Ni2Al [I4/mcm] (at 8 GPa) was studied in CHGNet 0.3.0 (machine-learned potential), where its lowest ω_opt(Γ) (< 0 if imaginary) equals -142.3 cm⁻¹.
RbNaMgO2 [C2/c] (at 15 GPa) was studied in PBEsol, where its lowest ω_opt(Γ) (< 0 if imaginary) equals 75.13 cm⁻¹, its average ε∞ equals 3.122 and its orientationally averaged refractive index in the long-wavelength limit equals 1.767.
Within LDA, LaH₂I [P3̄m1] (strained +5.4% in shear between [112̄0] and [0001]) is found to have a lowest ω_opt(Γ) (< 0 if imaginary) of 30.59 cm⁻¹.
intermetallic VPdGa [P6̄2m] was studied in PBEsol, where its lowest ω_opt(Γ) (< 0 if imaginary) equals 74.76 cm⁻¹.
BaCrO3 [Pm-3m] (on the lattice of BaMoO3) was studied in r2SCAN, where its lowest ω_opt(Γ) (< 0 if imaginary) equals -291.0 cm⁻¹.
Mg2AuRh [P4/mmm] was studied in PBEsol, where its lowest ω_opt(Γ) (< 0 if imaginary) equals 107.5 cm⁻¹, its basal-plane ρe-ph at room temperature equals 6.872 micro-ohm cm, its phonon-limited resistivity along the c axis at room temperature equals 6.249 micro-ohm cm, its total EPC strength λ equals 0.140 and its electron mean free path λ (300 K) equals 29.70 nm.
Within PBEsol, zirconium titanium oxide (ZrTiO₄) [C2] ((001) biaxial strain, ε = +1.5%) is found to have a lowest ω_opt(Γ) (< 0 if imaginary) of 129.9 cm⁻¹.
Within PBEsol, copper aluminum oxide (CuAlO₂) [I4̄2d] is found to have a lowest ω_opt(Γ) (< 0 if imaginary) of -88.53 cm⁻¹.
Within SevenNet-0 (machine-learned potential), ScTiFe4 [F-43m] is found to have a lowest ω_opt(Γ) (< 0 if imaginary) of 132.5 cm⁻¹.
Within r2SCAN, Zn₂CdS₂Se [C222] is found to have a lowest ω_opt(Γ) (< 0 if imaginary) of 27.74 cm⁻¹.
Within PBEsol, BaAsBS4 [C2/m] is found to have a lowest ω_opt(Γ) (< 0 if imaginary) of 30.62 cm⁻¹, an average ε∞ of 5.724 and an orientationally averaged refractive index in the long-wavelength limit of 2.393.
Within MACE-MPA-0 (machine-learned potential), Mo2CrMn3 [R-3m] (-0.5% biaxial strain in the (0001) plane) is found to have a lowest ω_opt(Γ) (< 0 if imaginary) of 62.66 cm⁻¹.